DFT results

crystal; case; theory; remark; reactive adsorption energy relative to the gas-phase molecule (negative = exothermic) [eV]
SiH2(NEt2)2 adsorbed on bare W(110); coverage 0.67 per nm², reacted: split into SiC8H21N2 (on W) and H (on W), 1 C-H bond opened; vdW-DF2; "the same calculation in r2SCAN+rVV10 missed its lab check; other products may be lower"; -1.93
H₂S on AlN(101̄0) with full NH₂ coverage of the top Al atoms and full H coverage of the top N atoms (one per atom); coverage 1.08 per nm², reacted: split into SH (unbound) and H (on N), 1 S-H bond opened; RPBE-D3//r2SCAN+rVV10; "not checked against measurements; other products may be lower"; -0.65
NF₃ on OH/H-terminated Si(100)-(2×1), one of each per dimer, with the OH groups all on one side of the dimer row; coverage 0.85 per nm², reacted: split into N (on Si) and 3 × F (on Si), 3 F-N bonds opened; RPBE-D3//r2SCAN+rVV10; "not checked against measurements; other products may be lower"; -9.13
hexafluorobutadiene adsorbed on Si0.5Ge0.5(100)-(2×1), with one H on each dimer atom; coverage 0.82 per nm², reacted: 1 of its C on 1 Ge, 1 of its C on 1 Si, inserted into a surface bond, and in the surface 1 Ge-Si bond opened; RPBE-D3//r2SCAN+rVV10; "not checked against measurements; one random arrangement of the alloy; other products may be lower"; -0.57
SiH2Cl2 adsorbed on hydroxylated β-Ga2O3(010), with 5.8 terminal OH and 5.8 bridging OH per nm²; coverage 0.73 per nm², reacted: split into SiH2Cl (on O) and Cl (on Ga), 1 Si-Cl bond opened; RPBE-D3//r2SCAN+rVV10; "not checked against measurements; other products may be lower"; -1.36
tBuNH2 adsorbed on amorphous SiO2 with 4.1 OH per nm²; coverage 0.69 per nm², reacted: C4H12N (with H from the surface, unbound); rev-vdW-DF2//r2SCAN+rVV10; "the same calculation in r2SCAN+rVV10 missed its lab check; one small patch, and a learned potential made the glass; the surface is metastable, as it has a lower form; other products may be lower"; -1.32
Co(CO)3(NO) adsorbed on bare Rh(111); coverage 1.01 per nm², reacted: split into CoC2NO3 (on Rh) and CO (on Rh), 1 Co-C bond opened; rev-vdW-DF2; "the same calculation in r2SCAN+rVV10 missed its lab check; other products may be lower"; -3.78
NH₃ adsorbed on hydroxylated α-Al₂O₃(0001), with 5.1 terminal OH and 5.1 bridging OH per nm²; coverage 0.73 per nm², reacted: NH4 (with H from the surface, unbound); rev-vdW-DF2//r2SCAN+rVV10; "not checked against measurements; other products may be lower"; -1.79
SiCl₄ on the bare TiN(100) surface; coverage 0.86 per nm², reacted: split into SiCl3 (on Ti) and Cl (on Ti), 1 Si-Cl bond opened; vdW-DF2; "the same calculation in r2SCAN+rVV10 missed its lab check; other products may be lower"; -2.52
SiF₄ on bare θ-phase TaN(0001) terminating in Ta; coverage 1.12 per nm², reacted: split into SiF3 (on Ta) and F (on Ta), 1 Si-F bond opened; vdW-DF2; "the same calculation in r2SCAN+rVV10 missed its lab check; the surface is metastable, as it has a lower form; other products may be lower"; -1.79
acetic acid adsorbed on amorphous HfO2 with 6.7 F per nm²; coverage 0.84 per nm², reacted: split into C2H3O2 (on Hf) and H (on O), 1 O-H bond opened; HSE06-D3//r2SCAN+rVV10; "not checked against measurements; one small patch, and a learned potential made the glass; the surface is metastable, as it has a lower form; other products may be lower"; -1.65
β-phase Si₃N₄(0001) with 6.0 NH₂ and 6.0 NH per square nanometre and HBr adsorbed on it; coverage 0.67 per nm², reacted: split into Br (unbound) and H (on N), 1 Br-H bond opened; HSE06-D3//r2SCAN+rVV10; "not checked against measurements; other products may be lower"; -1.31